formula  space group  case  method  remark  result  experiment
a 6-atom Bi cluster on bare α-Al2O3(0001)  -  lowest form found, unreacted with the surface  rev-vdW-DF2  the same calculation in r2SCAN+rVV10 missed its lab check  energy released per atom when isolated adatoms aggregate into the cluster (positive if exothermic) 1.40 eV; single-atom removal energy, referenced to an isolated adatom on the surface 1.77 eV; average binding energy per atom of the supported cluster, free-atom reference (positive = bound) 2.50 eV; energy required to break up into separate 4- and 2-atom clusters on the surface 0.74 eV; energy required to break up into separate 3- and 3-atom clusters on the surface 1.02 eV  -
SiF<sub>3</sub>I* → SiF<sub>3</sub>* + I* on C49 TiSi<sub>2</sub>(021) (Si-terminated, a < c < b setting)  -  -  optB88-vdW//rev-vdW-DF2  not checked against measurements  ΔE<sub>rxn</sub> (species adsorbed separately) -1.34 eV  -
cubic Ta  #229  under a constant hydrostatic tension of 2 GPa, in shear on (112) along [-1-11], other stresses relaxed, stress and strain counted from the hydrostatic state  DFT-r2SCAN  -  interatomic distance of the Ta-Ta neighbours stretched most by the load at 0% strain in shear 3.314 angstrom; interatomic distance of the Ta-Ta neighbours stretched most by the load at 1.4% strain in shear 3.339 angstrom; interatomic distance of the Ta-Ta neighbours stretched most by the load at 3.5% strain in shear 3.376 angstrom; interatomic distance of the Ta-Ta neighbours stretched most by the load at 7% strain in shear 3.438 angstrom; interatomic distance of the Ta-Ta neighbours stretched most by the load at 10.5% strain in shear 3.501 angstrom; interatomic distance of the Ta-Ta neighbours stretched most by the load at 14% strain in shear 3.555 angstrom  -
beta-CSi  -  point defect Sc<sub>C</sub>, charge +1, Sc relaxed off the site, like an interstitial beside a vacancy  DFT-r2SCAN  -  minimum principal value of the onsite force-constant tensor Φ<sub>ii</sub> of the scandium atom 23.8 eV/Å²; on-site IFC of Sc (intermediate axis) 31.8 eV/Å²; maximum principal value of the onsite force-constant tensor Φ<sub>ii</sub> of the scandium atom 31.8 eV/Å²  -
amorphous SiO<sub>2</sub> surface bearing 4.1 OH groups per nm²  -  reaction WF6 → WF5* + F* at a full inhibitor layer of bis(dimethylamino)dimethylsilane (bound by SiMe2(NMe2)2 + H* → SiC4H12N* + C2H7N; 2.1 per nm²), 1.45 nm² cell  optB88-vdW//r²SCAN+rVV10  not checked against measurements; an unconfirmed saddle; one patch of a glass that a learned potential made; the slab has a lower form  transition-state level, with the zero of energy at the separated reactants 1.09 eV; E<sub>a</sub> from the adsorbed state 1.66 eV; TS energy on the inhibited surface relative to that on the uninhibited surface, each at its best site 0.70 eV  -
hexagonal B<sub>2</sub>Ta  -  -  rev-vdW-DF2  not checked against measurements  E<sub>f</sub> -0.65 eV atom⁻¹  formation enthalpy = -209.2 kJ/mol (298 K)
cubic Ir  #225  point defect F<sub>i</sub>, most stable site, F next to 4 Ir  DFT-r2SCAN  rough, from a coarse k-mesh  relaxation volume 14.6 Å³  -
InGaZnO4  P2/m  Ga on Zn's site next to interstitial O, Ga and Zn ordered in rows, charge 0, spin 1/2, about C1 symmetry, nucleus: Ga with 5 O at 1.81 to 2.18 Å, 1.81 Å from the atom with the most spin  DFT-HSE06  this charge is never the stable one; the isotropic part lacks core polarization  ⁶⁹Ga isotropic hyperfine coupling -71.2 MHz; axial hyperfine coupling constant b of ⁶⁹Ga (with A∥ = a + 2b) -1.07 MHz  -
hexafluorobutadiene adsorbed on bare bixbyite In2O3(111)  -  coverage 0.56 per nm², intact  r²SCAN+rVV10  electrons probably enter the slab's conduction band, so it's sensitive to the cell and method; a lower structure may have been missed; a bond of the surface opens  shortest interfacial C-O bond, adsorbate C to substrate O 1.35 angstrom; largest change in d(C–C) from the free to the adsorbed molecule 0.193 angstrom; largest adsorption-induced change in C-F bond length 0.069 angstrom  -
near-interfacial oxygen vacancy in the Si<sub>4</sub>O<sub>5</sub>N<sub>2</sub>/Si(001) system  -  2.8 Å into the amorphous Si4O5N2 from interface 1, at a site bonded to 2 Si  DFT-r2SCAN  one site in one model; one charge is only metastable; includes a wider rearrangement of the stack; not converged with the cell's size; the same calculation in HSE06 missed its lab check  E<sub>t</sub> − E<sub>v</sub> (+2/0), Si -0.85 eV; E<sub>t</sub> − E<sub>v</sub> (+1/0), Si -1.02 eV  -
bare AlN(10-10)  -  band of the C-H stretch of CH3 bonded to Al and Si (one mode per cell) at the reacting site after the step SiMe3(NMe2) → SiMe3* + NMe2*, 0.9 nm² cell  DFT-PBEsol  not checked against measurements; the product may have lower forms  out-of-plane IR intensity per cell 0.0 km/mol  -
the reaction PhEt* → cyclo[C(CHCH3)CHCHCHCHCH]* + H* on Mo(111)  -  PhEt: ethylbenzene  rev-vdW-DF2  not checked against measurements  ΔE<sub>rxn</sub> (species adsorbed separately) -0.53 eV  -
reaction intermediate for Zr–O bond cleavage by F⁻ in Zr(OH)<sub>3</sub>-OZr(OH)<sub>3</sub> (ZrO<sub>2</sub> cluster model) in aqueous solution  -  3 further explicit waters, etchant at 1 mol/L, a path on which the metal first binds the new group; at this point: with the bond whole and a new group other than water on the metal  ωB97M-V/SMD//B3LYP-D4  -  Zr-O WBO (bond to leaving group) 0.45; partial charge on the central Zr from IAO population analysis 1.74 e; leaving O atom charge (IAO) -0.83 e; Zr-F WBO (newly formed bond) 0.53  -
two-atom system of uncharged Ne and Ag in free space  -  lowest electronic state found  scalar-relativistic r²SCAN  -  HOMO energy at 0.5 Å -4.31 eV; HOMO energy at 0.6 Å -5.17 eV; HOMO energy at 0.7 Å -3.56 eV; HOMO energy at 0.8 Å -2.99 eV; HOMO energy at 0.9 Å -2.64 eV; HOMO energy at 1 Å -2.35 eV  -
diamond-cubic Ge  Fd-3m  Rh on Ge's site, charge -1, no free-carrier scattering, 1e20 defects/cm³  PBEsol (partly with r²SCAN force constants) + T-matrix and Boltzmann transport  the same calculation in r2SCAN missed its lab check on dopants that give free carriers; rough, as its electronic state depends on the k-points; the host's gap nearly or wholly closes in this functional; the force constants are rough; sensitive to a small gap between the defect's levels  relative decrease in lattice thermal conductivity κ<sub>L</sub> at 300 K 65 %; 300 K thermal resistivity rise due to defects 37 m K/kW  -
elementary step CH3CNC* + O* → CH2CNC* + OH* on Ru(10-15)  -  -  RPBE//rev-vdW-DF2  not checked against measurements  ΔE<sub>rxn</sub> (species adsorbed separately) 0.43 eV  -
hydrogenated amorphous silicon carbonitride (SiCN:H) with 21% H (modelled as Si46N32C26H28)  -  reaction Si-C + H2O → Si-OH + H-C of one molecule with one Si-C bond, at one 1.91 Å bond picked for a low product, with the attacked Si bonded to 2 N and 2 C, and the leaving C to 1 H and 3 Si at angles of 84°, 114° and 122° to the bond, with the molecule beside it, before it reacts  r²SCAN+rVV10  the glass is a bond-switching model  q<sub>Bader</sub>(attacked Si) 2.94 e; AIM charge on the departing carbon atom -2.09 e; Bader charge on the O atom of the molecule -1.25 e; atoms-in-molecules (AIM) net charge of the transferred hydrogen 0.60 e  -
free-standing (110)-oriented anatase TiO<sub>2</sub> film (I41/amd, 4 cation layers thick)  -  bare  one-shot HSE06 on r²SCAN+rVV10 orbitals and geometries  not checked against measurements; one-shot gaps come out too wide in this compound; the k-mesh can miss a band edge  E<sub>vac</sub> − E<sub>CBM</sub>(bulk) averaged over both faces 3.75 eV  -
OH(ads) on Cl-precovered Rh(111) with an Cl areal density of 6.0 × 10^14 cm⁻²  -  1.01 nm² cell  optB88-vdW//rev-vdW-DF2  the same calculation in rev-vdW-DF2 missed its lab check on clean surfaces  formation energy (reference species: H<sub>2</sub>O(g), H<sub>2</sub>(g)) 0.24 eV; ΔE<sub>ads</sub> relative to the clean surface (positive = weaker adsorption) 0.28 eV  -
reaction Mo((CH3)3CN)2* → Mo((CH3)3CN)* + (CH3)3CN* on Si-terminated tetragonal MoSi2(112)  -  -  rev-vdW-DF2  the saddle has no imaginary mode on a rigid slab; a much lower path may exist  d<sub>TS</sub>(Mo-N), breaking bond 2.51 angstrom; q<sub>ads</sub>(TS), net Bader charge -1.90 e; change in forward activation energy on including zero-point energy -0.02 eV  -
amorphous In-Ga-Zn oxide (In:Ga:Zn = 1:1:4)  -  O atom (bonded to 4 Zn; 3.18 Å from the defect) at an O vacancy holding one H (charge +1; as H on metal; the missing O was bonded to 2 Ga and 1 Zn; nearest metals Zn at 1.9 Å, Ga at 1.9 Å, Ga at 1.9 Å, Ga at 3.2 Å and Ga at 3.4 Å)  DFT-r2SCAN  such values missed their lab check; a learned potential made the glass  NQCC C_Q for ¹⁷O -2.89 MHz; asymmetry parameter of the nuclear quadrupole interaction 0.39  -
interstitial C near the interface of SiO2 on the polar faces of 4H-SiC  -  6.1 Å into the 4H-SiC from interface 2, the C face, (000-1), of 4H-SiC against SiO2, bonded to 1 C + 2 Si at charge +2, bonded to 4 Si at charge -2  DFT-r2SCAN  one site in one model; shallow levels aren't counted; a lower state of another sort isn't counted; the defect moves or rebonds away from this site  trap charge state in equilibrium with E<sub>F</sub> at E<sub>v</sub> of 4H-SiC 2 e; equilibrium charge state at E<sub>F</sub> = E<sub>C</sub> in 4H-SiC -2 e  -
monolayer GeS in the SnS structure  -  at +4% strain along the armchair axis with the other axis held, relaxed from a polar start  DFT (LDA)  not checked against measurements  2D stress in the armchair direction (tensile positive) 0.96 N/m; σ<sub>zigzag</sub> (2D, tension positive) 1.09 N/m  -
lone tungsten atom on a free-standing one-layer 1H-WS<sub>2</sub> membrane with a top-side S vacancy dimer  -  where it lands from above  r²SCAN+rVV10  this method missed its lab check  atom height above the monolayer mid-plane 1.77 angstrom  -